compound & space group & case & theory & remark & electron effective mass [m_e] \\
\hline
NiKCsF6 & F-43m, cubic & - & DFT-PBEsol & - & 3.71 \\
MgTa2O6 & P42/mnm & +1.6% uniaxial strain along [001] & GLLB-SC & doubtful: the k-points may have missed a band edge, or a crossing of bands & 1.68 \\